Calculated properties

detailed balance with unit sticking on r²SCAN+rVV10//rev-vdW-DF2 predicts that adsorbed AlHBr2 on Mo(110) (remark: the same calculation in rev-vdW-DF2 missed its lab check on binding energies; some starts fell apart, so it may be short-lived) has a log10(k_des/s⁻¹) at 200 °C of -16.7, a log10(k_des/s⁻¹) at 300 °C of -10.9 and a log10(k_des/s⁻¹) at 400 °C of -6.9.